Calculated properties

Q: What does RPBE//rev-vdW-DF2 give for the decomposition Si(CH3)2(CHCH2)* → Si(CH3)2* + CH2CH* on CuAl(001) in its η2 phase (Al/Cu-terminated, axes b < c < a) (remark: not checked against measurements)?
A: The reaction energy (each species adsorbed separately) is 0.69 eV.

Task: estimate the binary-encounter-Bethe (BEB) theory on G0W0 levels//ωB97X-D3(BJ) result for gaseous BMe3(PMe3) (name: trimethyl(trimethylphosphine)boron) (remark: not checked against measurements).
Answer: electron-impact ionization rate coefficient (Maxwellian electrons, kT = 2 eV) 6.9e-16 m³/s, electron-impact ionization rate coefficient (Maxwellian electrons, kT = 3 eV) 5.6e-15 m³/s, electron-impact ionization rate coefficient (Maxwellian electrons, kT = 5 eV) 3.6e-14 m³/s and electron-impact ionization rate coefficient (Maxwellian electrons, kT = 10 eV) 1.9e-13 m³/s

Task: estimate the LAK on r²SCAN geometries result for an O atom (neighbours Ga at 1.92 Å (which has 4 O), In at 2.15 Å (5 O), In at 2.25 Å (6 O), In at 2.34 Å (6 O); 3.96 Å from the defect) at an O vacancy (charge +2; the missing O was bonded to 1 In and 2 Ga; nearest metals Ga at 2.1 Å, In at 2.3 Å, Ga at 2.4 Å, Ga at 3.0 Å and In at 3.5 Å) in amorphous In-Ga oxide (In:Ga = 1:1) (remark: such values missed their lab check; a learned potential made the glass).
Answer: quadrupole coupling C_Q of ¹⁷O 3.60 MHz and field-gradient asymmetry η 0.36

Task: estimate the DFT-r2SCAN result for a Si dangling bond back-bonded to three Si atoms near the Al2O3/Si(001) interface (0.5 Å into the Si from interface 2, the lower (001) face of Si against Al2O3, total charge 0, reaction: Si-H + H2O → Si-OH + H2) (remark: one path at one site in one model; the reactants have a lower arrangement; not checked against measurements).
Answer: forward barrier 1.75 eV and reaction energy (final less initial state) -0.40 eV

Q: What does ωB97M-V/SMD//B3LYP-D4 give for H3O⁺-mediated Hf–O bond hydrolysis in HfF3–OHf(OH)3 (HfO2 cluster model) in aqueous solution (3 further explicit waters, etchant at 1 mol/L, hydrolysis) (remark: this method missed its lab check; includes the metal's uptake of water; the metal may hold too few waters; forms with a further bridge, which can be much lower, were left out)?
A: The Gibbs energy of the reactant complex relative to the separated reactants (25 °C) is -155.4 kJ/mol, the Gibbs energy of the transition state relative to the separated reactants (Hf-O breaks, 25 °C) is -83.4 kJ/mol and the Gibbs energy of the product complex relative to the separated reactants (25 °C) is -108.1 kJ/mol.

Q: What does DFT-r2SCAN give for an O atom (bonded to 2 In and 2 Ga; to 2 In and 1 Ga without the defect; 3.13 Å from the defect) at an O vacancy holding one H (charge -1; as H on metal; the missing O was bonded to 2 In, 1 Ga and 1 Zn; nearest metals Zn at 1.8 Å, Ga at 2.0 Å, In at 2.2 Å, In at 2.6 Å and In at 3.3 Å) in amorphous indium gallium zinc oxide with an atomic ratio of In:Ga:Zn = 3:2:1 (remark: not checked against measurements; a learned potential made the glass; it may ionize in a larger cell; metals trap two of the electrons, and in HSE06 such forms are almost never as stable as charge +1; includes a lasting rearrangement of the glass; without the cell's charged background, about 0.2 eV higher per unit of positive charge; with the core hole its sign may differ)?
A: The initial-state O 1s binding-energy shift (relative to its element's mean in the defect-free film) is 0.16 eV and the initial-state O 1s binding-energy shift (relative to the same atom without the defect) is 0.24 eV.

Q: What does LAK on r²SCAN geometries give for an O atom (bonded to 4 In; 2.71 Å from the defect) at an O vacancy (charge +2; the missing O was bonded to 3 In; nearest metals In at 2.4 Å, In at 2.5 Å, Zn at 2.8 Å, In at 3.2 Å and In at 3.4 Å) in amorphous ternary oxide containing indium and zinc in a mole ratio of 2 to 1 (remark: such values missed their lab check; a learned potential made the glass)?
A: The quadrupole coupling C_Q of ¹⁷O is 1.83 MHz.

Task: estimate the LC-ωPBE-D3(BJ)/SMD//B3LYP-D4 result for scission of the Si–P linkage in SiF3–PH2 (cluster representing Si:P) by the HF2⁻ anion in water (3 further explicit waters, etchant at 1 mol/L, associative path) (remark: this method missed its lab check).
Answer: Gibbs energy of the reactant complex relative to the separated reactants (25 °C) 34.6 kJ/mol, Gibbs energy of the first intermediate relative to the separated reactants (adduct, 25 °C) -12.7 kJ/mol, Gibbs energy of the second transition state relative to the separated reactants (Si-F forms and H transfer, 25 °C) 11.1 kJ/mol, Gibbs energy of the second intermediate relative to the separated reactants (adduct, 25 °C) -8.1 kJ/mol, Gibbs energy of the third transition state relative to the separated reactants (2 H transfers, 25 °C) -4.8 kJ/mol and Gibbs energy of the third intermediate relative to the separated reactants (adduct, 25 °C) -94.8 kJ/mol